DFT results

According to PET-OMat-S (machine-learned potential), a neutral missing ruthenium atom (VRu) in RuMgAs in No. 129 (supercell size: 24 atoms, reference: pure elements) has a formation enthalpy of 0.74 eV.
At the PBEsol level, aluminum replacing iron (AlFe) in NiCo$_{8}$Fe in No. 6 (substituted fraction x = 1/4) shows a unit-cell parameter a of 2.460 angstrom, a unit-cell edge length b of 3.985 angstrom, a unit-cell parameter c of 10.75 angstrom, a mean dopant–neighbour distance over the 12 closest atoms of 2.488 angstrom and a lattice volume change on a per-atom basis of 0.356 %.
According to HSE06, the PdRb$_{2}$Cl$_{3}$I(110) surface in No. 38 (8.2-Å-thick slab) has a surface energy γ of 0.14 J/m².
According to r2SCAN, the CuY$_{2}$La(110) surface in No. 123 (7.4-Å-thick slab) has an electronic DOS in a window of about ±0.2 eV centered on the Fermi energy of 1.384 states/eV per atom.
At the r2SCAN level, Ba$_{2}$ZnAsBi in No. 11 shows a m$_{h}$* (harmonic average over directions) of 0.138 m0.
At the HSE06+D3(BJ) level, a 2D slab of SnTaS$_{4}$ in No. 12 (5-layer stack) (remark: doubtful) shows a workfunction of 5.76 eV.
According to PBEsol, AgMgSr in No. 129 has a B$_{0}$ of 34 GPa.
According to HSE06, a sheet of MnSeTe in P3m1 (2 layers) (remark: doubtful) has a workfunction of 4.86 eV.
According to N12, a (001)-oriented slab of Rh$_{5}$Cr$_{2}$ (thickness ≈ 10 Å, indexed as {11-23} in the underlying hexagonal cell) has a workfunction of 4.14 eV.
At the r2SCAN level, Ga2Al3N5 in C2/m shows a formation energy from the elements of -0.92 eV/atom.
At the r²SCAN+D3(BJ) level, the (100) surface of In4SbSe3 in I4/mmm (5.9 Å film) shows a surface energy γ of 0.35 J/m².
According to HSE06, Si3Ge2Sn in Pm has a calculated largest energy gap near the Fermi level of 0.629 eV and a calculated ε(lowest unoccupied) − ε(highest occupied) of 0.629 eV.
At the r2SCAN level, CuPd$_{2}$Fe in No. 123 shows a net spin moment of 0.94 μB per atom.
At the r2SCAN level, the AlPt$_{2}$ScCa(100) surface in No. 119 (6.2-Å-thick slab) shows a surface energy γ of 1.21 J/m².
At the r2SCAN level, Hf2PtGa2 in C2/m shows a unit-cell parameter a of 10.05 angstrom, a unit-cell edge length b of 4.082 angstrom and a unit-cell parameter c of 9.646 angstrom.
At the LDA level, a neutral missing zinc atom (VZn) (site 1 of 4) in Zn$_{8}$LaCa$_{3}$ in No. 143 (supercell size: 36 atoms, reference: pure elements) (remark: doubtful: it includes the strain energy of another functional's geometry) shows a formation enthalpy of 1.58 eV.
According to r²SCAN+D3(BJ)-ATM, a neutral N vacancy (site 2 of 3) in Mg3MoN4 in C2/m (48-atom cell) has a net spin magnetic moment per cell of 1 μB.
At the r2SCAN level, Ga substituting for Si in Ti10Ge3Si3 in P-62m (1 in 6) shows a unit-cell parameter a of 7.504 angstrom, a unit-cell parameter c of 5.171 angstrom, a mean dopant–neighbour distance over the 11 closest atoms of 2.762 angstrom and a lattice volume change on a per-atom basis of 0.536 %.
According to PBEsol, the o-FeLuO$_{3}$(100) surface (8.3-Å-thick slab) (remark: doubtful: the reference from which the result counts may be unsound) has a surface energy γ of 1.17 J/m².
According to LDA, the Sc$_{6}$CN$_{2}$(100) surface in No. 12 (13.7-Å-thick slab) (remark: doubtful: it includes the strain energy of another functional's geometry) has a surface energy γ of 1.43 J/m².
According to r2SCAN, a neutral missing magnesium atom (VMg) in wurtzite MgSe (36-atom supercell) has a net spin magnetic moment per cell of 2 μB and a largest local spin magnetic moment μ$_{spin}$ of 0.259 μB.
According to HSE06, a neutral Sn vacancy in MgSnC2O6 in R-3 (40-atom cell) has a calculated largest energy gap near the Fermi level of 3.532 eV and a calculated ε(lowest unoccupied) − ε(highest occupied) of 3.532 eV.
According to HSE06, Ni$_{3}$PdZr$_{3}$As$_{4}$ in No. 6 has an electronic DOS in a window of about ±0.4 eV centered on the Fermi energy of 0.189 states/eV per atom.
At the HSE12 level, the (11-20) surface of NaF3 in R-3m (7.4 Å film) shows a calculated E$_{g}$^dir of 4.825 eV.
At the PET-MAD-S 1.6+D3(BJ) (machine-learned potential) level, the Tl$_{4}$HgS$_{2}$(100) surface in No. 2 (7.8-Å-thick slab) shows a surface energy γ of 0.29 J/m².
According to r2SCAN, Mg4Au2In in R-3m has a calculated band gap of 0.00 eV.
At the GAM level, AgTi$_{3}$Te$_{6}$ in No. 148 (remark: doubtful: it includes the strain energy of another functional's geometry) shows a formation energy from the elements of -0.15 eV/atom.
At the BEEF-vdW level, the neutral vanadium self-interstitial in Ni$_{2}$VTe$_{3}$ in No. 11 (24-atom supercell) shows an electronic DOS in a window of about ±0.4 eV centered on the Fermi energy of 0.689 states/eV per atom, a spin polarisation in the vicinity of the Fermi level of 18.07 %, a net spin magnetic moment per cell of 1.93 μB and a largest local spin magnetic moment μ$_{spin}$ of 1.364 μB.
At the r2SCAN level, TiK2Br4I2 in #12 shows a formation energy from the elements of -1.66 eV/atom.
At the BEEF-vdW level, selenium replacing tellurium (SeTe) in 1T-TiTe$_{2}$ (substituted fraction x = 1/18) (remark: doubtful: it includes the strain energy of another functional's geometry) shows a substitution energy of -0.61 eV.
At the PBEsol level, a neutral missing aluminum atom (VAl) in AlGa$_{2}$InAs$_{4}$ in No. 6 (supercell size: 32 atoms, reference: pure elements) shows a formation enthalpy of 3.27 eV.
According to HSE12s, the (010) surface of Na2Li2NpO5 in Cm (9.0 Å film) has an E$_{vac}$ − E$_{VBM}$ of 5.64 eV.